We ran r2SCAN on HfRuFeGe in F-43m and found that its median energy of optical transitions is 2.514 eV.

We ran r2SCAN on SnGe₃Si₆ in Imm2 (remark: doubtful: the gap is so narrow that the bands may be inverted) and found that its hole effective mass mh* harmonically averaged over directions is 0.173 m₀.

We ran SevenNet-0 (machine-learned potential) on CdZnMg₂O₄ in P1 (atomic ordering with P1 symmetry) and found that its E_f is -1.9 eV atom⁻¹.

When PtMn₃ in Pm3̄n is calculated with PBEsol (remark: not the ground state), the D_calc is 12.73 g/cm³, the average nearest-neighbor distance is 2.340 Å, the unit-cell parameter a is 4.545 Å and the ⟨d⟩ from the Mn site to its 14 NNs is 2.641 Å.

We ran rev-vdW-DF2 on rhombohedral bismuth selenide in R3̄m (+0.5% [112̄0] uniaxial strain) and found that its strain energy is 0.126 meV/atom and its tension-positive uniaxial stress is 0.290 GPa.

When Ni₂Ru₃Mo₅ in Cm (P = 7.5 GPa) is calculated with PBEsol, the volume is 13 A^3/atom.

When Hg₂Mg₃Se₅ in I4̄m2 is calculated with LDA, the hole effective mass mh* harmonically averaged over directions is 0.283 m₀.

When InGa5AsSb5 in P3m1 is calculated with r²SCAN-L (remark: doubtful: the gap is so narrow that the bands may be crossed or inverted), the computed minimum direct band gap is 0.111 eV.

We ran PET-OMat-S (machine-learned potential) on Ga2PAs in P-3m1 and found that its volume is 19 A^3/atom.

We ran r2SCAN on Sn4GePb3 in P3m1 and found that its volume is 36 A^3/atom.

When AlIn₄P₄As in I4̄m2 is calculated with PBEsol, the E_f is -0.3 eV atom⁻¹.

We ran r²SCAN+D3(BJ) on TaWS3Se in P3m1 and found that its volume is 19 A^3/atom.